Calculations on HfAuIn in F-43m with PET-MAD-S 1.6 (machine-learned potential) yield a formation energy of -0.45 eV per atom.